Simulation summary

wurtzstannite Cu₂ZnSiSe₄, at 2 GPa | HSE06 | strong-absorption onset (α = 10 μm⁻¹): 3.315 eV | optical reflectivity at a wavelength of 589 nm: 24.26 % | real part of the complex refractive index at 589 nm: 2.941 | k (589 nm): 0.031 | real part of the complex refractive index at 193 nm: 2.613 | k (193 nm): 1.568